compound & space group & functional & result \\
\hline
C₁₈H₁₁BF₂N₂O₂ & P2₁ & r2SCAN+rVV10 & energy above the convex hull 261 meV per atom; cohesive energy 5.52 eV atom⁻¹; calculated density 1.61 g cm⁻³ \\
Li₈N₂Se & I4₁md & HSE06 hybrid DFT & calculated lowest direct bandgap 3.00 eV; calculated band gap with SOC 2.99 eV \\
PaSc₂NaO₆ & R3 & r2SCAN meta-GGA & formation enthalpy -3.51 eV atom⁻¹ \\
Fe₂ZnCl₈ & C2/m & r2SCAN+U+rVV10 & maximum spin moment within an atomic sphere 3.85 Bohr magnetons \\
AlCoY₂O₆ & P2₁/c & r2SCAN+U & volume 10.2 Å³ per atom \\
Mo₂Hf & I4/mmm & r2SCAN meta-GGA & mean imaginary part of the interband dielectric function from 800 to 2500 nm 30 \\
Al₃PtZr₃Si₂ & P6̄2m & r2SCAN meta-GGA & abs(C_Q) for Al 5.37 MHz; highest-frequency Al NQR line 1.59 MHz; EFG V_zz (Si) -2.38 ×10²¹ V/m²; asymmetry parameter η of the Si EFG tensor 0.00 \\
CrCu₂Na₂Te₄ & C2/m & HSE06 hybrid DFT & calculated band gap 0.00 eV \\
C₁₀H₇NS & P1̄ & r2SCAN+rVV10 & effective electron mass at 12° to the a* axis 2.6 m0; m_e* (12° from [001]) 4.1 m0; conduction-band effective mass 7° off the ac-plane normal 21 m0 \\
C₁₆H₂₂O₂ & P1̄ & r2SCAN+rVV10 & mean Bader effective charge Q_B of C 0.05 e; mean Bader effective charge Q_B of H 0.07 e; mean Bader effective charge Q_B of O -1.20 e \\
ZrAl₂Ba₃O₈ & P3̄m1 & r2SCAN meta-GGA & abs(C_Q) for Zr 9.02 MHz; highest-frequency Zr NQR line 2.71 MHz \\
TlFePuO6 & C2/c & r2SCAN+U & occupation n_6d per Pu atom 1.6; occupied Pu 6d band centre relative to the VBM -3.90 eV; occupation n_5f per Pu atom 4.7; occupied Pu 5f band centre relative to the VBM -1.98 eV; occupation n_2p per O atom 4.7; occupied O 2p band centre relative to the VBM -2.70 eV \\
VCoFrF₆ & C2/m & HSE06 hybrid DFT & calculated lowest direct bandgap 3.42 eV; calculated band gap with SOC 3.42 eV \\
CuBaNaF₆ & P312 & r2SCAN meta-GGA & NN Cu–F separation 1.89 angstrom; NN Na–F separation 2.24 angstrom; NN Ba–F separation 2.61 angstrom \\
C₁₁H₁₀ClCuN₃O₂ & P1̄ & r2SCAN+rVV10 & occupation n_2p per N atom 3.4; occupied N 2p band centre relative to the VBM -5.44 eV; occupation n_1s per H atom 0.6; occupied H 1s band centre relative to the VBM -6.32 eV; occupation n_3p per Cl atom 5.7; occupied Cl 3p band centre relative to the VBM -1.38 eV \\
NpGdO₄ & P4/mmm & r2SCAN+U & NN Np–O separation 2.28 angstrom; NN Gd–O separation 2.37 angstrom \\
TaBaSbS₆ & P312 & r2SCAN+rVV10 & ΔE(VB1–VB2) 0.00 eV \\
ScCu3 & R-3m & r2SCAN meta-GGA & small-sphere absorption in water over the 400–700 nm range 23 μm²/μm³; small-sphere absorption in water over the 700–1350 nm range 4.5 μm²/μm³ \\
C12H16Br2N2Na2O7S2 & C2 & r2SCAN+rVV10 & m_e* 7.90 m0 \\
CoNb₂P₆O₂₁ & P2₁/c & r2SCAN+U & C44 36.9 GPa; C55 43.5 GPa; C66 48.0 GPa; C15 22.1 GPa; C25 9.1 GPa; C35 22.8 GPa \\
TiLiON & Pmmn & r2SCAN meta-GGA & formation enthalpy -2.24 eV atom⁻¹ \\
CsAg₂Se₂O₆ & P1̄ & r2SCAN meta-GGA & m_e* (12° from c*) 3.6 m0; effective electron mass at 16° to the a* axis 7.6 m0; effective mass of electrons at an angle of 15° to the crystallographic b axis 19 m0 \\
Sn₃Rh₆SrSi & P6̄m2 & r2SCAN meta-GGA & density of states at the Fermi level with spin-orbit coupling 0.53 per eV per atom \\
C₉H₁₂CuN₄O₆ & P1̄ & r2SCAN+rVV10 & energy separation between the spin-up and spin-down valence band maxima 0.11 eV; fully spin-polarised energy range at the bottom of the conduction band 1.38 eV \\